At the r²SCAN level, Ta2AlB6 in P6/mmm shows a mean atomic volume of 8.9 Å3/atom.
According to r²SCAN+rVV10, rhombohedral Y6Se3S2 in R-3m, No. 166 has an interband ε_2 at 3 eV of 3.1 and an interband ε_2 at 5 eV of 5.4.
At the r²SCAN level, D022-MgAl3 shows a calculated E_gap of 0.00 eV.
At the r²SCAN+rVV10 level, C20H32CoN6O12 in P-1 shows a hole effective mass at 12° from the b axis of 32 m_0.
At the r²SCAN+rVV10 level, triclinic C20H15ClN2O in P-1, No. 2 shows a magnitude of the Cl quadrupole coupling constant of 5.06 MHz and a highest Cl NQR frequency of 2.73 MHz.
According to r²SCAN, orthorhombic MgHfPt in Pnma, No. 62 has a wavelength of the dip in R(λ) of 520 nm and a minimum reflectance of the dip of 39 %.
According to r²SCAN, rhombohedral Mg2AgAu4Sn in R-3m, No. 166 has a formation energy per atom of -0.32 eV atom⁻¹.
At the r²SCAN level, monoclinic Cs3K2NpO6 in C2/m, No. 12 shows a m_e* (DOS) of 36 m_0, a conduction-band effective DOS at 300 K of 5.5e+21 cm⁻³, an energy distance from the lowest conduction band to the next of 0.88 eV, an effective mass of holes of 3.2 m_0, a density of states effective mass of holes of 8.7 m_0 and a hole effective density of states (Nv) at 300 K of 6.5e+20 cm⁻³.
According to r²SCAN, tetragonal ScPd14Au in P4/mmm, No. 123 has a Fermi-level DOS including spin-orbit effects of 1.24 per eV per atom.
At the r²SCAN level, tetragonal Zr5Zn2Bi in I4/mcm, No. 140 shows a total spin moment (SOC included) of 4.49 μB per formula unit.
At the r²SCAN+U level, rhombohedral TlV(SO4)2 in R-3, No. 148 shows a mean V spin moment together with the spin it induces in its surroundings of 2 μB.
According to r²SCAN, Tutton salt Rb2Mg(SO4)2·6H2O has a bulk elastic modulus of 27 GPa.
At the r²SCAN level, triclinic Ag9AlS6 in P1, No. 1 shows an energy above the ground-state hull of 1 meV/atom, an atomisation energy per atom of 3.27 eV atom⁻¹ and a calculated density of 6.28 g/cm3.
According to r²SCAN, tetragonal Pt2VGa in P4/mmm, No. 123 has a maximum spin moment within an atomic sphere of 1.79 μB.
At the r²SCAN+rVV10 shifted to the HSE06 gap level, orthorhombic Ga2Te3 in Imm2, No. 44 shows an index of refraction for a-polarized light (589 nm) of 3.19, an index of refraction for b-polarized light (589 nm) of 3.62 and a refractive index along the c axis at 589 nm of 3.76.
At the r²SCAN level, La4Ge2Te in I-42d shows a ρλ product along the least favorable axis of 54.5 ×10⁻¹⁶ Ω m² and a degree of transport spin polarisation of 36 %.